Simulation summary

## In2O3 in the amorphous phase, In atom (neighbours O at 2.08, 2.08, 2.12, 2.18 and 2.18 Å; nearest metal In at 3.24 Å; 2.55 Å from the defect) at interstitial H (charge +1; as a hydroxyl; nearest metals In at 2.5 Å, In at 2.6 Å, In at 2.7 Å, In at 2.8 Å and In at 3.0 Å)
DFT-r2SCAN results
remark: not checked against measurements; a learned potential made the glass; without the cell's charged background, about 0.2 eV higher per unit of positive charge; with the core hole its sign may differ
In 1s binding energy shift in the initial-state approximation, relative to the In mean in the pristine film: 0.25 eV
In 1s binding energy shift in the initial-state approximation, relative to the same atom without the defect: 0.23 eV

## amorphous In-Zn mixed oxide with a molar In-to-Zn ratio of 1:5, In atom (bonded to 5 O; 2.67 Å from the defect) at interstitial H (charge +1; as a hydroxyl; nearest metals Zn at 2.4 Å, Zn at 2.4 Å, Zn at 2.5 Å, Zn at 2.6 Å and Zn at 2.7 Å)
DFT-r2SCAN results
remark: not checked against measurements; a learned potential made the glass; includes a lasting rearrangement of the glass; without the cell's charged background, about 0.2 eV higher per unit of positive charge; with the core hole its sign may differ
In 1s binding energy shift in the initial-state approximation, relative to the In mean in the pristine film: 0.59 eV
In 1s binding energy shift in the initial-state approximation, relative to the same atom without the defect: 0.21 eV

## amorphous mixed oxide of indium, gallium and zinc in the atomic proportions 5:1:3, In atom (bonded to 5 O and 1 H; to 5 O without the defect; 1.94 Å from the defect) at interstitial H (charge -1; as H on metal; nearest metals Zn at 1.7 Å, In at 1.9 Å, In at 2.7 Å, In at 3.3 Å and Ga at 3.3 Å)
DFT-r2SCAN results
remark: not checked against measurements; a learned potential made the glass; usually not the lowest form at this charge; without the cell's charged background, about 0.2 eV higher per unit of positive charge; with the core hole its sign may differ
In 1s binding energy shift in the initial-state approximation, relative to the In mean in the pristine film: 0.02 eV
In 1s binding energy shift in the initial-state approximation, relative to the same atom without the defect: -0.32 eV

## amorphous In-Zn mixed oxide with a molar In-to-Zn ratio of 2:1, In atom (with a share of the trapped electrons; neighbours O at 2.13, 2.17, 2.19 and 2.33 Å; nearest metal In at 2.98 Å; 3.35 Å from the defect) at interstitial H (charge -1; as a hydroxyl; nearest metals In at 2.4 Å, In at 2.5 Å, Zn at 2.6 Å, In at 2.7 Å and In at 2.8 Å)
DFT-r2SCAN results
remark: not checked against measurements; a learned potential made the glass; it may ionize in a larger cell; metals trap two of the electrons, and in HSE06 such forms are almost never as stable as charge +1; includes a lasting rearrangement of the glass; without the cell's charged background, about 0.2 eV higher per unit of positive charge; with the core hole its sign may differ
In 1s binding energy shift in the initial-state approximation, relative to the In mean in the pristine film: 0.40 eV
In 1s binding energy shift in the initial-state approximation, relative to the same atom without the defect: 0.43 eV

## amorphous In-Ga mixed oxide with a molar In-to-Ga ratio of 1:1, In atom (bonded to 5 O; 3.88 Å from the defect) at an O vacancy holding two H (charge 0; as two H on metals; the missing O was bonded to 3 In and 1 Ga; nearest metals In at 1.9 Å, In at 2.1 Å, Ga at 2.4 Å, In at 2.5 Å and In at 3.9 Å)
DFT-r2SCAN results
remark: not checked against measurements; a learned potential made the glass; with the core hole its sign may differ
In 1s binding energy shift in the initial-state approximation, relative to the In mean in the pristine film: 0.13 eV
In 1s binding energy shift in the initial-state approximation, relative to the same atom without the defect: 0.06 eV

## amorphous In-Zn mixed oxide with a molar In-to-Zn ratio of 5:1, In atom (bonded to 6 O; 2.62 Å from the defect) at an O vacancy holding two H (charge +2; as one H on metal and a hydroxyl; the missing O was bonded to 2 In and 1 Zn; nearest metals Zn at 1.9 Å, In at 2.3 Å, In at 2.5 Å, Zn at 2.7 Å and In at 3.4 Å)
DFT-r2SCAN results
remark: not checked against measurements; a learned potential made the glass; without the cell's charged background, about 0.2 eV higher per unit of positive charge; with the core hole its sign may differ
In 1s binding energy shift in the initial-state approximation, relative to the In mean in the pristine film: 0.31 eV
In 1s binding energy shift in the initial-state approximation, relative to the same atom without the defect: 0.13 eV

## amorphous mixed oxide of indium, gallium and zinc in the atomic proportions 1:1:2, In atom (bonded to 5 O; to 4 O without the defect; 3.84 Å from the defect) at interstitial H (charge -1; as a hydroxyl; nearest metals Zn at 2.5 Å, Zn at 2.5 Å, Zn at 2.7 Å, Ga at 2.8 Å and In at 3.1 Å)
DFT-r2SCAN results
remark: not checked against measurements; a learned potential made the glass; it may ionize in a larger cell; metals trap two of the electrons, and in HSE06 such forms are almost never as stable as charge +1; includes a lasting rearrangement of the glass; without the cell's charged background, about 0.2 eV higher per unit of positive charge; with the core hole its sign may differ
In 1s binding energy shift in the initial-state approximation, relative to the In mean in the pristine film: 0.42 eV
In 1s binding energy shift in the initial-state approximation, relative to the same atom without the defect: -0.03 eV

## amorphous mixed oxide of indium, gallium and zinc in the atomic proportions 10:1:1, In atom (bonded to 5 O; to 6 O without the defect; 3.38 Å from the defect) at an O vacancy holding one H (charge +1; as H on metal; the missing O was bonded to 4 In; nearest metals In at 2.0 Å, In at 2.5 Å, In at 2.6 Å, In at 3.4 Å and In at 4.2 Å)
DFT-r2SCAN results
remark: not checked against measurements; a learned potential made the glass; without the cell's charged background, about 0.2 eV higher per unit of positive charge; with the core hole its sign may differ
In 1s binding energy shift in the initial-state approximation, relative to the In mean in the pristine film: -0.25 eV
In 1s binding energy shift in the initial-state approximation, relative to the same atom without the defect: 0.10 eV

## amorphous In-Zn mixed oxide with a molar In-to-Zn ratio of 1:2, In atom (bonded to 4 O and 1 H; to 5 O without the defect; 1.86 Å from the defect) at an O vacancy with one H 2.9 Å away (charge -1; as H on metal; the missing O was bonded to 1 In and 3 Zn; the metals nearest to the vacant site are Zn at 1.5 Å, Zn at 1.6 Å, Zn at 1.9 Å, In at 2.7 Å and In at 2.9 Å)
DFT-r2SCAN results
remark: not checked against measurements; a learned potential made the glass; metals trap two of the electrons, and in HSE06 such forms are almost never as stable as charge +1; without the cell's charged background, about 0.2 eV higher per unit of positive charge; with the core hole its sign may differ
In 1s binding energy shift in the initial-state approximation, relative to the In mean in the pristine film: 0.36 eV
In 1s binding energy shift in the initial-state approximation, relative to the same atom without the defect: 0.20 eV

## amorphous mixed oxide of indium, gallium and zinc in the atomic proportions 4:1:1, In atom (bonded to 5 O; 3.76 Å from the defect) at an O vacancy holding one H (charge -1; as H on metal; the missing O was bonded to 4 In; nearest metals In at 1.8 Å, In at 2.1 Å, In at 2.5 Å, In at 2.5 Å and Ga at 3.4 Å)
DFT-r2SCAN results
remark: not checked against measurements; a learned potential made the glass; it may ionize in a larger cell; metals trap two of the electrons, and in HSE06 such forms are almost never as stable as charge +1; without the cell's charged background, about 0.2 eV higher per unit of positive charge; with the core hole its sign may differ
In 1s binding energy shift in the initial-state approximation, relative to the In mean in the pristine film: -0.23 eV
In 1s binding energy shift in the initial-state approximation, relative to the same atom without the defect: 0.20 eV

## amorphous In-Ga mixed oxide with a molar In-to-Ga ratio of 1:2, In atom (with a share of the trapped electrons; neighbours O at 2.18, 2.20, 2.35 and 2.49 Å; nearest metal In at 2.78 Å; 4.08 Å from the defect) at interstitial H (charge -1; as a hydroxyl; nearest metals Ga at 2.3 Å, Ga at 2.5 Å, Ga at 2.5 Å, Ga at 2.6 Å and In at 3.0 Å)
DFT-r2SCAN results
remark: not checked against measurements; a learned potential made the glass; metals trap two of the electrons, and in HSE06 such forms are almost never as stable as charge +1; includes a lasting rearrangement of the glass; without the cell's charged background, about 0.2 eV higher per unit of positive charge; with the core hole its sign may differ
In 1s binding energy shift in the initial-state approximation, relative to the In mean in the pristine film: 0.10 eV
In 1s binding energy shift in the initial-state approximation, relative to the same atom without the defect: 0.04 eV

## amorphous In-Ga-Zn oxide (In:Ga:Zn = 5:1:6), In atom (bonded to 6 O; 3.68 Å from the defect) at an O vacancy holding one H (charge -1; as H on metal; the missing O was bonded to 2 In and 1 Ga; nearest metals Ga at 1.6 Å, In at 1.7 Å, In at 2.4 Å, Zn at 3.3 Å and Zn at 3.7 Å)
DFT-r2SCAN results
remark: not checked against measurements; a learned potential made the glass; it may ionize in a larger cell; metals trap two of the electrons, and in HSE06 such forms are almost never as stable as charge +1; without the cell's charged background, about 0.2 eV higher per unit of positive charge; with the core hole its sign may differ
In 1s binding energy shift in the initial-state approximation, relative to the In mean in the pristine film: 0.02 eV
In 1s binding energy shift in the initial-state approximation, relative to the same atom without the defect: -0.11 eV

## amorphous In-Zn mixed oxide with a molar In-to-Zn ratio of 1:3, In atom (bonded to 5 O; 2.68 Å from the defect) at interstitial H (charge +1; as a hydroxyl; nearest metals Zn at 2.2 Å, Zn at 2.5 Å, In at 2.7 Å, In at 2.8 Å and Zn at 2.8 Å)
DFT-r2SCAN results
remark: not checked against measurements; a learned potential made the glass; without the cell's charged background, about 0.2 eV higher per unit of positive charge; with the core hole its sign may differ
In 1s binding energy shift in the initial-state approximation, relative to the In mean in the pristine film: -0.32 eV
In 1s binding energy shift in the initial-state approximation, relative to the same atom without the defect: 0.03 eV

## amorphous mixed oxide of indium, gallium and zinc in the atomic proportions 2:3:1, In atom (bonded to 4 O; to 5 O without the defect; 2.71 Å from the defect) at an O vacancy (charge +2; the missing O was bonded to 2 In and 2 Ga; nearest metals Ga at 2.1 Å, In at 2.3 Å, Ga at 2.4 Å, In at 2.7 Å and Ga at 3.3 Å)
DFT-r2SCAN results
remark: not checked against measurements; a learned potential made the glass; without the cell's charged background, about 0.2 eV higher per unit of positive charge; with the core hole its sign may differ
In 1s binding energy shift in the initial-state approximation, relative to the In mean in the pristine film: 0.45 eV
In 1s binding energy shift in the initial-state approximation, relative to the same atom without the defect: 0.33 eV

## amorphous In-Ga-Zn oxide (In:Ga:Zn = 2:1:2), In atom (bonded to 5 O; 4.00 Å from the defect) at an O vacancy holding one H (charge +1; as H on metal; the missing O was bonded to 1 In, 1 Ga and 1 Zn; nearest metals Ga at 1.7 Å, In at 2.3 Å, Zn at 2.4 Å, In at 3.3 Å and Zn at 3.3 Å)
DFT-r2SCAN results
remark: not checked against measurements; a learned potential made the glass; without the cell's charged background, about 0.2 eV higher per unit of positive charge; with the core hole its sign may differ
In 1s binding energy shift in the initial-state approximation, relative to the In mean in the pristine film: 0.64 eV
In 1s binding energy shift in the initial-state approximation, relative to the same atom without the defect: 0.21 eV

## amorphous mixed oxide of indium, gallium and zinc in the atomic proportions 3:1:2, In atom (bonded to 5 O; 3.47 Å from the defect) at an O vacancy with one H 2.0 Å away (charge -1; as H on metal; the missing O was bonded to 3 In; the metals nearest to the vacant site are In at 1.7 Å, In at 1.7 Å, In at 2.2 Å, Ga at 3.6 Å and Ga at 3.6 Å)
DFT-r2SCAN results
remark: not checked against measurements; a learned potential made the glass; metals trap two of the electrons, and in HSE06 such forms are almost never as stable as charge +1; without the cell's charged background, about 0.2 eV higher per unit of positive charge; with the core hole its sign may differ
In 1s binding energy shift in the initial-state approximation, relative to the In mean in the pristine film: 0.19 eV
In 1s binding energy shift in the initial-state approximation, relative to the same atom without the defect: -0.01 eV

## amorphous In-Ga-Zn oxide (In:Ga:Zn = 2:1:3), In atom (neighbours O at 2.09, 2.12, 2.17, 2.23, 2.26 and 2.35 Å; nearest metal In at 3.21 Å), defect-free, quenched sample 7
DFT-r2SCAN results
remark: not checked against measurements; a learned potential made the glass
In 1s binding energy shift in the initial-state approximation, relative to the In mean in the pristine film: -0.31 eV

## amorphous mixed oxide of indium, gallium and zinc in the atomic proportions 3:2:1, In atom (bonded to 6 O; 3.61 Å from the defect) at an O vacancy (charge +2; the missing O was bonded to 2 In, 1 Ga and 1 Zn; nearest metals In at 2.3 Å, In at 2.3 Å, Ga at 2.3 Å, Zn at 2.4 Å and Ga at 3.6 Å)
DFT-r2SCAN results
remark: not checked against measurements; a learned potential made the glass; includes a lasting rearrangement of the glass; without the cell's charged background, about 0.2 eV higher per unit of positive charge; with the core hole its sign may differ
In 1s binding energy shift in the initial-state approximation, relative to the In mean in the pristine film: 0.31 eV
In 1s binding energy shift in the initial-state approximation, relative to the same atom without the defect: 0.44 eV

## amorphous mixed oxide of indium, gallium and zinc in the atomic proportions 1:1:4, In atom (bonded to 5 O; 2.55 Å from the defect) at interstitial H (charge +1; as a hydroxyl; nearest metals Zn at 2.4 Å, In at 2.5 Å, Zn at 2.5 Å, In at 2.6 Å and Zn at 2.7 Å)
DFT-r2SCAN results
remark: not checked against measurements; a learned potential made the glass; includes a lasting rearrangement of the glass; without the cell's charged background, about 0.2 eV higher per unit of positive charge; with the core hole its sign may differ
In 1s binding energy shift in the initial-state approximation, relative to the In mean in the pristine film: -0.16 eV
In 1s binding energy shift in the initial-state approximation, relative to the same atom without the defect: 0.15 eV

## amorphous In-Ga mixed oxide with a molar In-to-Ga ratio of 1:5, In atom (bonded to 4 O; 3.30 Å from the defect) at interstitial H (charge -1; as a hydroxyl; nearest metals Ga at 2.5 Å, Ga at 2.5 Å, Ga at 2.6 Å, Ga at 2.6 Å and Ga at 2.9 Å)
DFT-r2SCAN results
remark: not checked against measurements; a learned potential made the glass; metals trap two of the electrons, and in HSE06 such forms are almost never as stable as charge +1; includes a lasting rearrangement of the glass; without the cell's charged background, about 0.2 eV higher per unit of positive charge; with the core hole its sign may differ
In 1s binding energy shift in the initial-state approximation, relative to the In mean in the pristine film: 0.31 eV
In 1s binding energy shift in the initial-state approximation, relative to the same atom without the defect: -0.04 eV

## amorphous In-Ga mixed oxide with a molar In-to-Ga ratio of 2:1, In atom (bonded to 5 O; to 4 O without the defect; 3.37 Å from the defect) at interstitial H (charge -1; as H on metal; nearest metals In at 1.7 Å, In at 2.7 Å, In at 2.9 Å, In at 3.3 Å and In at 3.4 Å)
DFT-r2SCAN results
remark: not checked against measurements; a learned potential made the glass; usually not the lowest form at this charge; includes a lasting rearrangement of the glass; without the cell's charged background, about 0.2 eV higher per unit of positive charge; with the core hole its sign may differ
In 1s binding energy shift in the initial-state approximation, relative to the In mean in the pristine film: 0.03 eV
In 1s binding energy shift in the initial-state approximation, relative to the same atom without the defect: -0.06 eV

## amorphous InGaZnO4 cooled from the melt at 270 K/ps, In atom (bonded to 6 O; 2.21 Å from the defect) at an O vacancy with one H 4.0 Å away (charge +1; as H on metal; the missing O was bonded to 1 In and 2 Zn; the metals nearest to the vacant site are Zn at 1.8 Å, In at 2.2 Å, Zn at 2.3 Å, In at 2.8 Å and Ga at 3.1 Å)
DFT-r2SCAN results
remark: not checked against measurements; a learned potential made the glass; includes a lasting rearrangement of the glass; without the cell's charged background, about 0.2 eV higher per unit of positive charge; with the core hole its sign may differ
In 1s binding energy shift in the initial-state approximation, relative to the In mean in the pristine film: 0.51 eV
In 1s binding energy shift in the initial-state approximation, relative to the same atom without the defect: 0.56 eV

## amorphous In-Ga-Zn oxide (In:Ga:Zn = 1:3:2), In atom (bonded to 5 O; 3.29 Å from the defect) at interstitial H (charge +1; as a hydroxyl; nearest metals Ga at 2.4 Å, In at 2.5 Å, In at 2.5 Å, Zn at 2.7 Å and Ga at 2.9 Å)
DFT-r2SCAN results
remark: not checked against measurements; a learned potential made the glass; without the cell's charged background, about 0.2 eV higher per unit of positive charge; with the core hole its sign may differ
In 1s binding energy shift in the initial-state approximation, relative to the In mean in the pristine film: 0.11 eV
In 1s binding energy shift in the initial-state approximation, relative to the same atom without the defect: -0.04 eV

## amorphous In-Ga-Zn oxide (In:Ga:Zn = 1:3:6), In atom (bonded to 5 O; 3.66 Å from the defect) at an O vacancy with one H 2.9 Å away (charge -1; as H on metal; the missing O was bonded to 1 Ga and 3 Zn; the metals nearest to the vacant site are Zn at 1.7 Å, Ga at 1.7 Å, Zn at 1.7 Å, Zn at 2.6 Å and Zn at 2.9 Å)
DFT-r2SCAN results
remark: not checked against measurements; a learned potential made the glass; metals trap two of the electrons, and in HSE06 such forms are almost never as stable as charge +1; without the cell's charged background, about 0.2 eV higher per unit of positive charge; with the core hole its sign may differ
In 1s binding energy shift in the initial-state approximation, relative to the In mean in the pristine film: 0.30 eV
In 1s binding energy shift in the initial-state approximation, relative to the same atom without the defect: -0.07 eV